At the MS2 level, Sb4SiSe7S in #160 (remark: doubtful) shows an electron band mass of 0.24 m0.
At the BEEF-vdW level, Ti5Ni5Ge6 (titanium nickel germanide) in #6 shows a near-Fermi-level density of states (DOS, window half-width ≈ 0.4 eV) of 0.700 states/eV per atom.
According to PBEsol, TaW8 intermetallic in #139 has a cell volume per atom of 15.8 Å^3/atom.
At the EAM (force field) level, NiAgCu5 in I4mm shows an elastic constant C44 of 57.50 GPa, a Poisson's ratio (Voigt–Reuss–Hill average) of 0.365, a longitudinal wave velocity of the polycrystalline aggregate of 4.217 km/s, a polycrystalline shear wave velocity of 1.945 km/s and a Debye temperature from elastic constants of 279.6 K.
According to r2SCAN+rVV10, Cu at the Ni position in Ba3NiO4 (barium nickel oxide) in #167 (1 out of 4) has a total magnetic moment per cell of 7 μ_B and a largest single-site spin moment (m_max) of 1.397 μ_B.
According to HSE06+D3(BJ), Sb4S2SeTe3 in #8 has a calculated band gap Eg of 0.76 eV.
According to PET-OMAD-S (machine-learned potential), Pb at the vanadium position in VCo3 intermetallic in #221 (1 out of 8) has an energy of substitution of 2.95 eV.
At the r2SCAN+SOC level, CdSiN2(0 1 0) in #33 (t_film = 10.0 Å) shows an ionisation energy of 5.71 eV.
At the r2SCAN level, Cs2HfBrCl4I in #107 shows a bulk elastic modulus of 11 GPa.
At the HISS level, the (110) surface of IrCuO4 in I41md (8.8 Å film) (remark: doubtful) shows a calculated direct gap Eg,dir of 0.424 eV.
According to PET-OMat-S+D3(BJ) (machine-learned potential), Cs2Na2LiBr5 (cesium sodium lithium bromide) in #12 has an enthalpy of formation of -1.85 eV/atom.
According to MS2, the (1 0 0) surface plane of CoGa3 intermetallic in #136 (t_film = 9.3 Å) (remark: doubtful: it includes the strain energy of another functional's geometry) has a surface energy per unit area of 1.84 J m⁻².
According to HISS, CsK11Ga12H12 (cesium potassium gallium hydride) in #12 (dopants close together) (remark: doubtful: it includes the strain energy of another functional's geometry) has a pair interaction energy (negative = attractive) of -0.023 eV.
At the PBEsol level, the (11-20) surface plane of CoNiCu4 intermetallic in #166 (t_film = 5.7 Å) shows a surface energy per unit area of 1.48 J m⁻².
According to r2SCAN, In2SbBi in #122 has a cell volume per atom of 36.9 Å^3/atom.
According to r2SCAN+D3(BJ)-ATM, H at the O position (site 2 of 4) in Ba2Sc2O5 (barium scandium oxide) in #15 (1 out of 20) has a total magnetic moment per cell of 1 μ_B and a largest single-site spin moment (m_max) of 0.037 μ_B.
At the r2SCAN level, a neutral Au-on-Zr antisite in ZrRuAu2 in P4/mmm (32-atom cell) shows an average nearest-neighbor outward relaxation at the defect site of 0.012 angstrom and a maximum change in position of a host atom of 0.045 angstrom.
At the HSE06 level, Ni at the Cu position (3-fold site) in TiCu3O4 (titanium copper oxide) in #8 (1 out of 9) shows a total magnetic moment per cell of 2 μ_B and a largest single-site spin moment (m_max) of 1.943 μ_B.
At the PBEsol level, the (0 1 0) surface plane of SrScCuTe3 (strontium scandium copper telluride) in #11 (t_film = 6.3 Å) shows a conduction band minimum below the vacuum level of 3.87 eV.
According to PET-OMAD-S (machine-learned potential), the (101) surface of Mg2HfZn3 in P4/mmm (12.0 Å film) has a surface energy per unit area of 1.35 J m⁻².
According to WC, a neutral Ni vacancy (next to 3 Ga, 4 Ni, 3 Sc and 1 Ti) in ScTiNi4Ga2 in P-6m2 (32-atom cell, from the pure elements) (remark: doubtful: it includes the strain energy of another functional's geometry) has a formation enthalpy of 1.38 eV.
According to r2SCAN, SrPtZn intermetallic in #62 has a near-Fermi-level density of states (DOS, window half-width ≈ 0.4 eV) of 0.312 states/eV per atom.
According to HSE06, HfZr3Se4H8 in R3m has an E_mix (ref. HfSeH2 and ZrSeH2, both R3m) of -0.434 meV per atom.
At the r2SCAN+SOC level, Te at the B position in Ta3B2 (tantalum boride) in #127 (1 out of 12) shows a near-Fermi-level density of states (DOS, window half-width ≈ 0.4 eV) of 0.247 states/eV per atom.
At the LDA level, Sn5Se6 (tin selenide) in #12 shows an enthalpy of formation of -0.41 eV/atom.
According to LDA, the (010) surface of Li2TaO3 in C2/m (4.4 Å film) has a conduction band minimum below the vacuum level of 2.76 eV.
According to MACE-MPA-0 (machine-learned potential), Ru2PN3 in #6 has a bulk elastic modulus of 125 GPa.
According to PBEsol, Ta6W5Ru intermetallic in #71 (remark: without LO-TO splitting) has a top zone-centre optical mode of 208 cm-1.
In experiments on undoped Al2SiO5 (kyanite, P-1), the band gap is 9.4 eV (300 K, normal-incidence specular reflectance). At the HSE06 level, In at the Al position (site 2 of 4) in kyanite (Al2SiO5) in #2 (1 out of 8) shows a calculated widest gap in the density of states around EF of 6.860 eV and a calculated energy of the lowest unoccupied state relative to the highest occupied state of 6.860 eV.
According to HISS, the (1 0 0) surface plane of PtAg2 intermetallic in #10 (t_film = 6.9 Å) has a calculated band gap Eg of 0.00 eV.
According to PBEsol, a neutral Bi-on-Ag antisite (site 2 of 2) in MgAg6Bi intermetallic in #187 (24-atom supercell, referenced to the pure elements) (remark: doubtful) has a formation enthalpy of 0.51 eV.
At the r2SCAN level, a neutral vacant Sc site (site 2 of 4) in Y2Sc4InN7 (yttrium scandium indium nitride) in #44 (28-atom simulation cell) (remark: doubtful: the moment doesn't fit the electron count, so bands are partly filled on this k-mesh) shows a total magnetic moment per cell of 2.719 μ_B and a largest single-site spin moment (m_max) of 0.493 μ_B.